Calculated properties

crystal  symmetry  method  K<sub>0</sub> [GPa]  lab value
In4GaAs2P3  R3m  PET-OMat-S (machine-learned potential)  55  -
monoclinic intermetallic TaNb<sub>2</sub>Ru<sub>6</sub>Pt<sub>3</sub>  C2/m, #12  PBEsol  304  -
monoclinic SbGaTe<sub>3</sub>  P2<sub>1</sub>/m, #11  rVV10  31  -
orthorhombic Pd<sub>4</sub>Si (palladium silicide)  Cmmm, #65  PBEsol  188  Pd4Si (amorphous): bulk modulus 180 GPa
Sc3GaO  P63/mmc  MACE-MPA-0 (machine-learned potential)  91  -
BaPdAgIn  R3m  MACE-MPA-0 (machine-learned potential)  35  -
orthorhombic iridium diboride  Pmmn, #59  PBEsol  295  -
PbSbO2F  P21/m  rVV10  28  -
Sc2Ru3Ir  R-3m  SevenNet-l3i5 (machine-learned potential)  191  -
orthorhombic intermetallic VPt<sub>5</sub>  Cmmm, #65  PBEsol  280  -
rhombohedral HfCu<sub>3</sub>Se<sub>3</sub>S  R3m, #160  PBEsol  36  -
rhombohedral intermetallic SrCu<sub>2</sub>Zn  R-3m, #166  PBEsol  57  -
trigonal In<sub>3</sub>PSb<sub>2</sub>  P3m1, #156  PBEsol  48  -
monoclinic ordered Cs<sub>0.5</sub>Rb<sub>0.5</sub>Ga<sub>0.5</sub>In<sub>0.5</sub>O<sub>2</sub>  P2/m, #10  PBEsol  101  -
Sc3Ag2Al  P-3m1  PET-OMAD-S (machine-learned potential)  83  -
trigonal NiWTe (nickel tungsten telluride)  P3m1, #156  rVV10  86  -
BiP3O4F4  P1  rVV10  22  -
cubic strontium gallate  Fd-3m, #227  PBEsol  146  -
tetragonal BaLaHf<sub>2</sub>O<sub>5</sub> (barium lanthanum hafnium oxide)  P4/mmm, #123  PBEsol  153  -
hexagonal Zr<sub>5</sub>MoN<sub>6</sub> (zirconium molybdenum nitride)  P-6m2, #187  PBEsol  276  -
ZrWFe2  P4/mmm  EAM (force field)  188  -
orthorhombic intermetallic Pt<sub>5</sub>Al<sub>3</sub>  Cmmm, #65  PBEsol  227  -
orthorhombic intermetallic CaLaRhPt  Amm2, #38  PBEsol  78  -
tetragonal intermetallic PtAg<sub>2</sub>Zn<sub>3</sub>  P4/mmm, #123  PET-MAD-S 1.6 (machine-learned potential)  102  -
trigonal intermetallic BaLaCu<sub>2</sub>Bi<sub>2</sub>  P-3m1, #164  PBEsol  55  -
CaMgAgY  F-43m  r2SCAN  43  -
KNaMg2Sn4O10F2  C2/m  SevenNet-l3i5 (machine-learned potential)  35  -
trigonal GaB<sub>2</sub>NAs<sub>2</sub>  P3m1, #156  r2SCAN  146  -
monoclinic SnHfSi<sub>2</sub>O<sub>7</sub>  C2, #5  MACE-MPA-0 (machine-learned potential)  125  -
rhombohedral ordered Mg<sub>0.4</sub>Cd<sub>0.6</sub>Se<sub>0.2</sub>Te<sub>0.8</sub>  R3m, #160  PBEsol  41  -
tetragonal AlCoB (aluminum cobalt boride)  P4/nmm, #129  PBEsol  201  -
tetragonal cesium pentafluoroaluminate  P4/mmm, #123  PBEsol  29  -